formula, symmetry, functional, result
Y-Ir-Ga compound Y₄IrGa₃, #25, r²SCAN, electronic density of states N(EF) with SO coupling 0.77 per eV per atom
tolovkite (IrSbS), P213, GW (G₀W₀@r²SCAN), theoretical energy gap 2.0 eV
C₁₂H₂₄MgO₂, #2, r²SCAN+rVV10 shifted to the HSE06 gap, "refractive index at 589 nm for light polarized at 34° to b 1.63; principal refractive index at 589 nm (53° from a) 1.63; n (λ = 589 nm, E nearly ⊥ ab) 1.67"
Sr-Pd-Pt compound Sr₈Pd₂Pt, #12, r²SCAN, dNN(Sr–Pt) 2.95 Å; dNN(Sr–Pd) 3.08 Å
BaAg4In6, P-6m2, r²SCAN, elastic tensor component C11 82.1 GPa; elastic tensor component C12 48.7 GPa; elastic tensor component C13 43.2 GPa; elastic tensor component C33 79.5 GPa; elastic tensor component C44 23.6 GPa
Y-Ni-Ru compound Y₂NiRu, #225, r²SCAN, Y local moment -0.06 μ_B; Ni local moment 0.51 μ_B; Ru local moment 0.22 μ_B
Mg-Pd-Cu compound Mg₈PdCu₂, #12, r²SCAN, worst-axis resistivity scaling figure of merit ρ0 × λ 14.9 ×10⁻¹⁶ Ω m²
K₂NiZr₂F₁₂·6H₂O, #14, r²SCAN+U, B0 29 GPa